Computed values

A (10-1)-oriented surface of SrNb2O6 (strontium metaniobate) [C2/m] (top layer O, then O and Nb, from the bulk band edges) was studied in r2SCAN, where its EA equals 3.27 eV.
Within HSE06, the (001) surface of Al2SiTe [I-42d] (ending in half a plane of Al over SiTe, from the bulk band edges) is found to have an EA of 3.78 eV.
Within r2SCAN+rVV10, a (10-11)-oriented surface of BaBi2Mg2 [P-3m1] (top layer Mg, then Bi, from the bulk band edges) is found to have an EA of 2.69 eV.
Within r2SCAN+rVV10, a (11-20)-oriented surface of In2Mg3Se6 [R3] (top layer In2Se3, then Mg2Se2, from the bulk band edges) is found to have an EA of 4.65 eV.
A (11-20)-oriented surface of ordered GeTe0.875Se0.125 [R3m] (top layer half a plane of Ge2Te4, then Ge, from the bulk band edges) was studied in HSE06, where its EA equals 4.02 eV.
Within HSE06, the (010) surface of Ba5P4 [Pnma] (ending in P over 2 Ba, from the bulk band edges) is found to have an EA of 2.80 eV.
Within HSE06, the (11-1) surface of Zn2Si2AsP3 [C2] (ending in ZnSiAsP over SiP, from the bulk band edges) is found to have an EA of 3.88 eV.
A (210)-oriented surface of rocksalt strontium sulfide [Fm-3m] (top layer SrS, then SrS, from the bulk band edges) was studied in HSE06, where its EA equals 1.78 eV.
Within r2SCAN, a (010)-oriented surface of La2Mo3O12 (lanthanum(III) molybdate) [C2/c] (top layer 4 O, then 2 O, from the bulk band edges) is found to have an EA of 3.68 eV.
The (0001) surface of CdI2-type SiS2 [P-3m1] (ending in S over Si, from the bulk band edges) was studied in HSE06, where its EA equals 4.81 eV.
Within HSE06, a (100)-oriented surface of Ag2AlBO4 [I-4] (top layer O, then O, from the bulk band edges) is found to have an EA of 4.14 eV.
Within r2SCAN+rVV10, the (001) surface of VPS4 [C2/m] (ending in 2 S over S, from the bulk band edges) is found to have an EA of 5.28 eV.
A (10-11)-oriented surface of Cs2F6KV [R-3m] (top layer half a plane of K, then Cs, from the bulk band edges) was studied in HSE06, where its EA equals 0.15 eV.
A (100)-oriented surface of F8GeSn2 [C2/m] (top layer Sn, then 3 F, from the bulk band edges) was studied in r2SCAN+rVV10, where its EA equals 2.60 eV.
Within HSE06, the (010) surface of Rb2Mn(SO4)2·6H2O [P21/c] (ending in O over H, from the bulk band edges) is found to have an EA of 1.00 eV.
A (11-1)-oriented surface of Ba(SCN)2 (barium thiocyanate) [C2/c] (top layer S, then C, from the bulk band edges) was studied in HSE06, where its EA equals 2.00 eV.
A (001)-oriented surface of BaMnO4Rb [Pnma] (top layer Ba, then 2 O, from the bulk band edges) was studied in r2SCAN+U, where its EA equals 1.57 eV.
Within HSE06, a (001)-oriented surface of Al4MnSe8Zn [P-4] (top layer half a plane of Al, then 2 Se and ZnAl, from the bulk band edges) is found to have an EA of 4.33 eV.
Within HSE06, a (100)-oriented surface of zircon gadolinium vanadate (top layer O, then GdVO2, from the bulk band edges) is found to have an EA of 4.12 eV.
A (001)-oriented surface of orthorhombic cesium calcium iodide (top layer 2 I, then I, from the bulk band edges) was studied in HSE06, where its EA equals 2.12 eV.
A (20-1)-oriented surface of FeSe4V2 [Cm] (top layer Se, then Se and V, from the bulk band edges) was studied in HSE06, where its EA equals 4.67 eV.
Within r2SCAN+U, the (100) surface of Ca2MnTa2O8 [C2/c] (ending in half a plane of Mn over O, from the bulk band edges) is found to have an EA of 1.79 eV.
Within r2SCAN, a (100)-oriented surface of F11H2KTi2 [P-1] (top layer 2 F, then F, from the bulk band edges) is found to have an EA of 5.13 eV.
A (110)-oriented surface of ordered ZnSe0.875S0.125 [F-43m] (top layer Zn4Se3S, then Zn4Se4, from the bulk band edges) was studied in r2SCAN, where its EA equals 4.04 eV.
A (010)-oriented surface of BLiS3Sr [Pnma] (top layer half a plane of Li, then S, from the bulk band edges) was studied in HSE06, where its EA equals 2.61 eV.
Within HSE06, a (100)-oriented surface of AsRhV [Pnma] (top layer V, then Rh, from the bulk band edges) is found to have an EA of 3.46 eV.
The (100) surface of Ba2NdMoO6 [P-1] (ending in half a plane of Nd over O, from the bulk band edges) was studied in r2SCAN+U (remark: The ionisation energy lies outside the usual range, so it may be wrong; 4f levels left out), where its EA equals 0.54 eV.
The (310) surface of Sr2LaCu2GaO7 [Ima2] (ending in Cu over Sr, from the bulk band edges) was studied in HSE06, where its EA equals 2.43 eV.
Within HSE06, a (10-14)-oriented surface of AlB2GaO6 [R-3] (top layer 2 O, then GaAlB2O2, from the bulk band edges) is found to have an EA of 2.21 eV.
A (001)-oriented surface of BPSi2 [I-42d] (top layer half a plane of BP, then 2 Si, from the bulk band edges) was studied in r2SCAN, where its EA equals 4.71 eV.
A (010)-oriented surface of Mg3SSe2 [Cc] (top layer Mg2SeS, then Mg2Se2, from the bulk band edges) was studied in r2SCAN+rVV10, where its EA equals 3.04 eV.
Within r2SCAN+U, a (101)-oriented surface of CaCrO7P2 [P-1] (top layer half a plane of O, then Cr, from the bulk band edges) is found to have an EA of 3.02 eV.